Calculated properties

With DFT (PBEsol), we obtain for OsRu3GeSn3 (#1) a mean distance from Os to its 13 nearest neighbours of 2.897 Å.
Calculations on Os2Ru2GeSn3 (P1) with DFT (PBEsol) yield a mean distance from Os to its 13 nearest neighbours of 2.911 Å.